r2SCAN with semicore states predicts that an O atom (bonded to 1 In and 2 Ga at 1.93 to 2.08 Å) in a-InGaZnO4 (cooling rate 270 K/ps) (melt-quench model no. 3, without defects) (remark: such values missed their lab check; a learned potential made the glass; the sign means little, as η is near 1) has a ¹⁷O quadrupole coupling C_Q (eQV_zz/h) of -4.10 MHz.